Li2Mn(OH)6 (P-3); r²SCAN+rVV10; E_form: -1.53 eV atom⁻¹
NiPS (P41212); DFT (r2SCAN); E_form: -0.41 eV atom⁻¹
hexagonal B₆HfTaTi (No. 194); DFT (r2SCAN); E_form: -0.97 eV atom⁻¹
La2AuTl (Pmma); DFT (r2SCAN); E_form: -0.67 eV atom⁻¹
hexagonal ClRhS (No. 186); r²SCAN+rVV10; E_form: -0.79 eV atom⁻¹
monoclinic Pt₃S₂Se₂Tl₂ (No. 10); r²SCAN+rVV10; E_form: -0.43 eV atom⁻¹
rhombohedral O₃SbV (No. 148); DFT (r2SCAN); E_form: -2.04 eV atom⁻¹
tetragonal NbO₃Rb (No. 87); DFT (r2SCAN); E_form: -2.54 eV atom⁻¹